Simulation summary

When the (1 1 0) face of Al₂Pd (Fm3̄m) (terminated by Al2Pd over Al2Pd) is calculated with r2SCAN, the work function is 4.56 eV.

When the (0001) face of InVTiC (P3̄m1) (terminated by Ti over C) is calculated with r2SCAN, the work function is 3.92 eV.

We ran r2SCAN on the (10-11) surface of CaYPd4In2 (P-6m2) (ending in half a plane of In over Ca) and found that its work function is 3.15 eV.

When the (1 0 0) face of InCa₆O₈ (Fm3̄m) (terminated by O over Ca₄O₂) is calculated with r2SCAN, the work function is 4.49 eV.

We ran r2SCAN on the (1 0 0) face of CuFe₂Ge₂ (Pmma) (terminated by FeCu over FeGe₂) and found that its work function is 3.77 eV.

When the (112̄3) face of Al₇Au₃Ca (R3̄c) (terminated by Ca over Al) is calculated with r2SCAN, the work function is 3.69 eV.

When the (0001) surface of LaZrNi2Ge2 (P-3m1) (ending in half a plane of La over Ge) is calculated with r2SCAN, the work function is 2.00 eV.

We ran r2SCAN on the (1 0 0) face of L10 IrTi (terminated by half a plane of Ir over Ti) and found that its work function is 4.32 eV.

We ran r2SCAN on the (1 0 1) face of Mn₃Ba₂Sb₂O₂ (I4/mmm) (terminated by half a plane of MnO over Sb) and found that its work function is 3.21 eV.

We ran r2SCAN on the (001) surface of Y5Ir2 (C2/c) (ending in YIr over Y) and found that its work function is 3.19 eV.

When the (1 0 0) face of CdHo₂Ge₂ (P4/mbm) (terminated by Ge over Ho) is calculated with r2SCAN, the work function is 3.85 eV.

When the (1 0 0) face of Mo₂V₅ (C2/m) (terminated by Mo over V and V) is calculated with r2SCAN, the work function is 4.05 eV.